Simulation summary

[HSE06] Al4CuPt (No. 12), (100) face, 6.7 Å film: near-Fermi-level density of states (DOS, window half-width ≈ 0.2 eV) = 0.454 states/eV per atom